Q: What does DD-PBE0 on HSE06 geometries give for a pair made of interstitial H and interstitial F in cubic indium sesquioxide (charge +1, spin 1/2, about C1 symmetry, nucleus: In with 5 O at 2.10 to 2.21 Å and 1 F at 2.14 Å, 4.38 Å from the atom with the most spin) (remark: the defect's images may have set the spin's place; the isotropic part lacks core polarization)?
A: The isotropic part of the ¹¹⁵In hyperfine interaction is -140 MHz and the axial component of the ¹¹⁵In hyperfine tensor, (A∥ − a_iso)/2 is 5.04 MHz.

Q: What does r²SCAN on HSE06 geometries give for a Se substitutional on O in indium gallium zinc oxide in P2/m (Ga and Zn ordered in rows, charge +1, spin 1/2, on the O site with 2 Ga and 2 Zn at a mean 2.03 Å, about Cs symmetry, nucleus: In with 6 O at 2.12 to 2.27 Å, 3.44 Å from the atom with the most spin) (remark: this charge is never the stable one; the isotropic part lacks core polarization)?
A: The isotropic part of the ¹¹⁵In hyperfine interaction is -27.7 MHz and the axial component of the ¹¹⁵In hyperfine tensor, (A∥ − a_iso)/2 is -0.59 MHz.